Simulation summary

Task: estimate the r2SCAN+rVV10 result for a neutral S vacancy in InGeS3 (P-31m) (S-rich).
Answer: formation energy before relaxation 2.52 eV and Δμ_tot 0.0 μ_B

Task: estimate the DFT-r2SCAN result for a neutral boron-site vacancy (V_B) in RuTb2B6 (Pbam) (B-rich environment, lattice site 4h, frac. coords 0.11 0.97 0.5).
Answer: formation energy before relaxation 3.32 eV and change in total magnetic moment excluding 4f moments 0.0 μ_B

Q: What does DFT-r2SCAN give for a neutral tantalum-site vacancy (V_Ta) in TaSr2O3N (Cmcm) (Ta-rich limit)?
A: The formation energy before relaxation is 17.18 eV and the Δμ_tot is 1 μ_B.

Q: What does DFT-r2SCAN give for a neutral sulfur-site vacancy (V_S) in NaNdS2O8 (P-1) (2i site at (0.13, 0.32, 0.79), S-rich conditions)?
A: The formation energy before relaxation is 14.93 eV and the change in total magnetic moment excluding 4f moments is 0.0 μ_B.